Computed values

Task: estimate the r2SCAN+rVV10 result for CuNi4O5 (C2/m).
Answer: formation enthalpy -1.11 eV per atom